interstitial Cd in amorphous InGaZnO4, charge +2, mean over cells
functional: DFT (r2SCAN)
remark: a learned potential made the glass
host strain energy at the saddle point of the hop: 3.03 eV

V_O–H complex near the a-ZrO2/a-SiO2 interface, 1.2 Å into the amorphous ZrO2 from interface 1
functional: hybrid DFT (HSE06)
remark: one site in one model; the defect moves or rebonds away from this site; a lower structure may be missing; the passivant doesn't stay bonded at the defect; includes a wider rearrangement of the stack; an unsure charge correction; its depth differs with its charge; not checked against measurements
H binding energy relative to interstitial H 4.6 Å into a-ZrO2, positive if bound, E_F at the VBM of a-ZrO2: -0.01 eV
binding energy versus interstitial H 4.6 Å into amorphous ZrO2, positive if bound, E_F at the center of the a-ZrO2 band gap: -0.01 eV

TiC in Fm-3m, Cl migration by the interstitial mechanism, at rest Cl takes a site of C and pushes that atom out, under 1 bar each of HCl and H2, as if the solution stayed dilute and no compound formed
functional: RPBE + harmonic transition-state theory on rescaled r2SCAN geometries and vibrations
remark: not checked against measurements; the lowest interstitial has a host atom off its site, which may take a high barrier to reach; the small cell strains the saddle, raising its energy; a lower path may have been missed
log10 permeability in atoms/(m·s) at 100 °C: -115.7
log10 permeability in atoms/(m·s) at 400 °C: -55.9
log10 permeability in atoms/(m·s) at 800 °C: -28.1

BiSbTe3 in #10, Ge-for-Bi substitution, an ordered alloy
functional: DD-RSH-CAM
nearest-neighbor Ge-Te distance (charge state -1): 2.87 Å
off-centre displacement of the Ge atom at charge -1: 0.02 Å

GaP, S-for-P substitution neighboring a vacant Ga site, in its lowest form at each charge
functional: DD-r2SCAN
remark: the spin is unsure; not checked against measurements
relaxation volume ΔV_rel of the 0 charge state: -7.6 Å3
formation energy sensitivity to equibiaxial tensile strain in the (001) plane for the defect with charge 0, ∂E_form/∂ε: 49 meV/%
lowest slope of formation energy vs. tensile strain among defect orientations, uniaxial stress along [110], charge 0: -3 meV/%
maximum ∂E_form/∂ε over orientations, uniaxial tension along [110] with lateral relaxation, charge state 0: 52 meV/%

elementary step CH3CH2I* → CH3CHI* + H* on Ir(111) precovered with 1.9 cyclopentadienyl groups per nm², 1.61 nm² cell
functional: rev-vdW-DF2
remark: the layer has a lower arrangement that the search missed; further bonds break past the saddle
C-H separation at the saddle point for the dissociating bond: 1.27 Å
transition-state imaginary-mode wavenumber with immobile slab atoms, sign dropped: 329 cm^-1
net Bader charge of the adsorbate at the transition state: 0.13 e
ZPE correction to the forward barrier: -0.10 eV

non-crystalline In-Zn oxide of metal composition In:Zn = 1:2, 11 O atoms (those within 4 Å of the defect) at an O vacancy (charge +2; the missing O was bonded to 1 In and 3 Zn; nearest metals Zn at 1.6 Å, Zn at 2.2 Å, Zn at 2.2 Å, In at 3.2 Å and In at 3.3 Å)
functional: DFT (r2SCAN)
remark: not checked against measurements; a learned potential made the glass; includes a lasting rearrangement of the glass; without the cell's charged background, about 0.2 eV higher per unit of positive charge
average initial-state O 1s core-level binding energy shift relative to the same atoms in the defect-free structure: 0.04 eV

amorphous In-Zn oxide (In:Zn = 5:1), In atom (with a share of the trapped electrons; neighbours O at 2.13, 2.18, 2.29 and 2.38 Å; nearest metal In at 2.83 Å; 3.25 Å from the defect) at interstitial H (charge -1; as a hydroxyl; nearest metals In at 2.4 Å, Zn at 2.5 Å, In at 2.7 Å, In at 2.9 Å and In at 2.9 Å)
functional: LAK ΔSCF on r2SCAN geometries
remark: not checked against measurements; a learned potential made the glass; it may ionize in a larger cell; metals trap two of the electrons, and in HSE06 such forms are almost never as stable as charge +1; without the cell's charged background, about 0.2 eV higher per unit of positive charge
indium 3d core-level binding energy minus its mean value in the film without defects: -0.14 eV

ordered Hf0.5Zr0.5O2 in #7, La-for-Zr substitution neighboring a Si-for-Hf substitution, polar orthorhombic phase, Hf and Zr in alternate (001) planes, charge 0, spin 1/2, about C1 symmetry, nucleus: Si with 4 O at 1.66 to 1.70 Å, part of the defect, 2.81 Å from the atom with the most spin
functional: hybrid DFT (HSE06)
remark: a lower, rearranged state exists; the isotropic part lacks core polarization
eigenvalue of A(²⁹Si) closest to zero: 0.84 MHz
median-magnitude eigenvalue of A(²⁹Si): 2.06 MHz
²⁹Si A-tensor eigenvalue of greatest magnitude: 2.08 MHz

H loss from CHOH* to give COH* and H* on the Si-terminated (210) facet of HfSi (axis convention b < c < a)
functional: rev-vdW-DF2
C-H separation at the saddle point for the dissociating bond: 1.70 Å
transition-state imaginary-mode wavenumber with immobile slab atoms, sign dropped: 962 cm^-1
net Bader charge of the adsorbate at the transition state: -1.51 e
ZPE correction to the forward barrier: -0.15 eV

W substituting for Ti at the coincidence interface of C54 TiSi2(001) with Si-terminated 3C-SiC(111), one solute atom per 0.59 nm², matched at 3:7 surface cells, rotated by 10.7°, SiC strained by 1.6% and 1%, with a the shortest axis and c the longest
functional: DFT (r2SCAN)
remark: not checked against measurements; an idealized interface, with no sites tried inside the SiC
E_seg,FS (substitutional site in bulk TiSi2, solute on the TiSi2 fracture surface, negative if favourable): 0.19 eV

GaN, Fe interstitial, net spin 5 μB at charge +3 and 4 μB at charge +2
functional: HSE06 + one-dimensional multiphonon theory
remark: other routes probably dominate; the repulsion is overstated; depends on where the coupling is taken; such values missed their lab check badly, and real capture can be far faster
hole capture cross-section σ_p at room temperature via direct multiphonon emission, defect charge q = +2 before capture: 6.4e-23 cm²
hole capture cross-section σ_p at 150 K via direct multiphonon emission, defect charge q = +2 before capture: 2e-24 cm²
hole capture cross-section σ_p at 450 K via direct multiphonon emission, defect charge q = +2 before capture: 3.3e-22 cm²
hole trapping coefficient at room temperature via direct multiphonon emission, trap charge state +2 prior to capture: 6.4e-16 cm³/s
local Arrhenius activation energy of the cross-section for capturing a hole at charge +2, near 300 K: 0.12 eV